PET-OMAD-S (machine-learned potential) run on cubic antiperovskite Sr3PbO, biaxial ε∥ = -1%, (110) plane (remark: without LO-TO splitting) finished: maximum zone-center phonon frequency (no LO-TO splitting) = 258 cm⁻¹